DFT results

- the first transition state in the aqueous cleavage of the Si-C bond of SiF3-CH2Cl (a cluster model of a low-k film, as made or after a plasma) by HF, 3 further explicit waters, etchant at 1 mol/L, associative path; at this point: Si-F forms, Si-O forms and H transfer: ωB97M-V/SMD//B3LYP-D4 bond order (Wiberg) of the Si–C linkage to the departing fragment 0.76, IAO atomic charge at the Si centre 1.91 e, IAO atomic charge on the departing C atom -0.68 e
- second intermediate in the aqueous cleavage of the Si-C bond of SiF3-CH2SiH3 (a cluster model of SiC or SiCO) by water (helped by ethylenediamine), 3 further explicit waters, etchant at 1 mol/L, associative path; at this point: adduct: ωB97M-V/SMD//B3LYP-D4 bond order (Wiberg) of the Si–C linkage to the departing fragment 0.67, IAO atomic charge at the Si centre 1.83 e, IAO atomic charge on the departing C atom -1.10 e
- second transition state in the aqueous cleavage of the Si-C bond of SiH-CH2 at a corner of the cage Si4(CH2)6, whose other corners bear H (a cluster model of SiC) by HF, 3 further explicit waters, etchant at 1 mol/L, direct path with no adduct; at this point: Si-F forms and Si-C breaks: ωB97M-V/SMD//B3LYP-D4 bond order (Wiberg) of the Si–C linkage to the departing fragment 0.13, IAO atomic charge at the Si centre 1.35 e, IAO atomic charge on the departing C atom -0.85 e, Wiberg bond order of the Si–F bond being formed 0.08
- first transition state in the aqueous cleavage of the Si-C bond of Si(OH)3-C6H5 (a cluster model of a low-k film, as made or after a plasma) by acid hydrolysis with H3O⁺, 3 further explicit waters, etchant at 1 mol/L, direct path with no adduct; at this point: H transfer: ωB97M-V/SMD//B3LYP-D4 bond order (Wiberg) of the Si–C linkage to the departing fragment 0.56, IAO atomic charge at the Si centre 1.89 e, IAO atomic charge on the departing C atom -0.56 e
- the first intermediate in the aqueous cleavage of the Si-C bond of SiF3-CH2Cl (a cluster model of a low-k film, as made or after a plasma) by OH⁻, 3 further explicit waters, etchant at 1 mol/L, associative path; at this point: adduct: ωB97M-V/SMD//B3LYP-D4 bond order (Wiberg) of the Si–C linkage to the departing fragment 0.71, IAO atomic charge at the Si centre 1.92 e, IAO atomic charge on the departing C atom -0.69 e, WBI of the newly formed Si–O bond 0.70
- first transition state in the aqueous cleavage of the Si-C bond of SiF3-CH2NH2 (a cluster model of a low-k film, as made or after a plasma) by HF, 3 further explicit waters, etchant at 1 mol/L, associative path; at this point: Si-O forms and H transfer: ωB97M-V/SMD//B3LYP-D4 bond order (Wiberg) of the Si–C linkage to the departing fragment 0.79, IAO atomic charge at the Si centre 2.03 e, IAO atomic charge on the departing C atom -0.61 e, Wiberg bond order of the Si–O bond being formed 0.03
- the first intermediate in the aqueous cleavage of the Si-C bond of SiF3-C6H5 (a cluster model of a low-k film, as made or after a plasma) by OH⁻, 3 further explicit waters, etchant at 1 mol/L, associative path; at this point: adduct: ωB97M-V/SMD//B3LYP-D4 bond order (Wiberg) of the Si–C linkage to the departing fragment 0.71, IAO atomic charge at the Si centre 1.91 e, IAO atomic charge on the departing C atom -0.44 e, WBI of the newly formed Si–O bond 0.70
- third transition state in the aqueous cleavage of the Si-C bond of SiF3-CH2Cl (a cluster model of a low-k film, as made or after a plasma) by HF2⁻, 3 further explicit waters, etchant at 1 mol/L, associative path; at this point: Si-C breaks and 2 H transfers: ωB97M-V/SMD//B3LYP-D4 bond order (Wiberg) of the Si–C linkage to the departing fragment 0.29, IAO atomic charge at the Si centre 2.00 e, IAO atomic charge on the departing C atom -0.71 e